DFT results

Q: What does transition-state theory on rev-vdW-DF2//r2SCAN+rVV10 (no better than guessing on published processes) give for the initial uptake of tricarbonyl(trimethylenemethane)ruthenium after the inhibitor aniline (100 Pa; a layer with a one-molecule gap in each cell wherever it stays) on bare Co(0001) versus amorphous SiO2 with 4.1 OH per nm² (precursor at 10 Pa) (remark: this method missed its lab check on sticking probabilities; first steps on ideal surfaces, not a film's selectivity; one patch of a glass that a learned potential made; the reference surface relaxed to a lower form; the slab has a lower form; this approach missed its lab check on selectivity; uptake on Co(0001) is rough)?
A: The log10 of the ratio of the uptake rate on Co(0001) to that on SiO2 at 150 °C is 8.7.